First-principles data

| crystal | system | functional | remark | adsorbate-induced work function change [eV] | ω_max of the adsorbate (harmonic) [cm^-1] |
|---|---|---|---|---|---|
| Al(CH₃)₂Cl adsorbed on the Al-terminated Al₃Ta(110) surface pre-covered by 8.6 C nm⁻² | 1.4 nm² cell | rev-vdW-DF2 | the surface itself rearranges; an adsorbed state may be short-lived; it may split as it lands; the layer has a lower arrangement that the search missed; may include a further rebuilding of the surface | -0.15 | 3006 |